crystal & space group & system & method & remark & result \\
\hline
Ba$_2$PI & R$\bar{3}$m, no. 166 & neutral P-on-I antisite (PI), 28-atom host supercell, chemical potentials taken from the elemental phases & HSE06 hybrid DFT & doubtful: it includes the strain energy of another functional's geometry & E$_f$ 4.46 eV \\
Nb3Si2 & P4/mbm & (101) surface, 9.3 Å film & r2SCAN meta-GGA & - & DOS near E$_F$ (about ±0.2 eV) 0.565 states/eV per atom \\
Hf$_8$C$_2$N$_3$ & C2/m, no. 12 & - & PET-OMat-S (machine-learned potential) & - & ΔE$_f$ -1.14 eV atom⁻¹ \\
BaSrPBr (11$\bar{2}$0) & R3m, no. 160 & t$_{film}$ = 6.8 Å & MS0 & doubtful: it includes the strain energy of another functional's geometry & surface formation energy 0.68 J/m^2 \\
Ba3CaFe2O9 & P-3m1 & Ga substituting for Fe, 1 in 6 & vdW-DF-C09 & - & M$_{tot}$ per cell 1 μ_B; maximum local spin moment 2.234 μ_B \\
BeNa$_2$SiSe$_4$ & I$\bar{4}$, no. 82 & - & DFT (PBEsol) & - & ΔE$_f$ -0.81 eV atom⁻¹ \\
IrPdSi$_2$ & P2$_1$/m, no. 11 & - & PET-OMat-S (machine-learned potential) & - & min. optical phonon freq. at Γ (imag. as negative) 82.59 1/cm \\
Co$_2$AgAl$_3$ & P4/mmm, no. 123 & - & HSE06 hybrid DFT & - & DOS near E$_F$ (about ±0.4 eV) 0.249 states/eV per atom; G$_{VRH}$ 80.21 GPa; Young's modulus E in the Hill approximation 202.0 GPa; elastic stiffness coefficient c$_{11}$ 324.9 GPa; elastic stiffness coefficient c$_{12}$ 59.79 GPa; elastic stiffness coefficient c$_{13}$ 92.99 GPa \\
Mg4ZnSTeSe3 & P1 & - & DFT (PBEsol) & - & ΔE$_f$ -1.04 eV atom⁻¹ \\
CoPt4Ni2Cu & P4mm & - & PET-OMat-S (machine-learned potential) & - & elastic stiffness coefficient c$_{44}$ 101.0 GPa; Poisson's ratio from the Hill-averaged bulk and shear moduli 0.319 \\
MnAg$_3$Se$_4$ (100) & I$\bar{4}$2m, no. 121 & t$_{film}$ = 11.7 Å & HSE06 hybrid DFT & doubtful: this k-mesh is coarse for a metal & WF 5.91 eV \\
TiRh$_4$Zn$_2$Al & P4/mmm, no. 123 & neutral Al-on-Rh antisite (AlRh), 32-atom host supercell, chemical potentials taken from the elemental phases & PET-OMat-S (machine-learned potential) & - & E$_f$ 1.24 eV \\
MgSc$_2$Hf (11$\bar{2}$0) & R$\bar{3}$m, no. 166 & t$_{film}$ = 11.1 Å & DFT (PBEsol) & - & WF 3.27 eV \\
CaHgSn (10$\bar{1}$0) & P6$_3$mc, no. 186 & t$_{film}$ = 12.5 Å & DFT (PBEsol) & - & surface formation energy 1.01 J/m^2 \\
YHf$_5$In$_8$ & Cmmm, no. 65 & short dopant–dopant distance & r²SCAN+SOC & - & DOS near E$_F$ (about ±0.4 eV) 0.609 states/eV per atom \\
ScPtIn$_2$ (001) & Cmcm, no. 63 & t$_{film}$ = 15.1 Å & r²SCAN+SOC & doubtful: it includes the strain energy of another functional's geometry & surface formation energy 1.28 J/m^2 \\
Li3Hg2In3Se8 & P-4 & - & HSE06 hybrid DFT & - & elastic stiffness coefficient c$_{44}$ 23.09 GPa; Poisson's ratio from the Hill-averaged bulk and shear moduli 0.317; longitudinal sound speed in the polycrystalline material 3.280 km s⁻¹; polycrystalline transverse sound velocity 1.698 km s⁻¹; θ$_D$ from elastic constants 188.4 K \\
Mg$_3$La$_3$PdAu$_2$ (10$\bar{1}$0) & P$\bar{6}$2m, no. 189 & t$_{film}$ = 13.4 Å & r2SCAN meta-GGA & - & WF 2.85 eV \\
MnPd$_2$Ga & P4/mmm, no. 123 & Ag incorporated on the Pd sublattice (AgPd), 1 of 16 replaced & r2SCAN meta-GGA & - & DOS near E$_F$ (about ±0.4 eV) 0.440 states/eV per atom; spin polarization near E$_F$ -33.98 %; M$_{tot}$ per cell 34.93 μ_B; maximum local spin moment 4.077 μ_B \\
ZnCd$_3$Ta$_2$N$_6$ & C2/m, no. 12 & - & r2SCAN meta-GGA & - & ΔE$_f$ -0.33 eV atom⁻¹ \\
HgZn$_3$S$_3$Se & R3m, no. 160 & - & DFT (PBEsol) & - & ΔE$_f$ -0.62 eV atom⁻¹ \\
Ca3InO & P63/mmc & (11-20) surface, 6.8 Å film & r2SCAN meta-GGA & - & DOS near E$_F$ (about ±0.2 eV) 0.564 states/eV per atom \\
In$_3$NP$_2$ & I$\bar{4}$m2, no. 119 & Fe incorporated on the In sublattice (FeIn) (next to 2 N and 2 P), 1 of 15 replaced & HISS & - & calculated maximum gap around the Fermi energy 0.812 eV; calculated energy of the lowest unoccupied state relative to the highest occupied state 0.812 eV; M$_{tot}$ per cell 5 μ_B; maximum local spin moment 3.839 μ_B \\
CaMg$_4$Au$_2$ (001) & P4$_2$/mnm, no. 136 & t$_{film}$ = 6.7 Å & DFT (PBEsol) & - & surface formation energy 0.96 J/m^2 \\